DFT results

Q: What does MGGAC give for c-BAs?
A: The strong-absorption onset (α = 10 μm⁻¹) is 4.110 eV, the reflectivity at 589 nm is 24.93 %, the real part of the complex refractive index at 589 nm is 2.995, the k (589 nm) is 0.000, the real part of the complex refractive index at 193 nm is 4.873 and the k (193 nm) is 3.991.
In the lab, it shows a refractive index of 3.04 (zincblende, at 908 nm).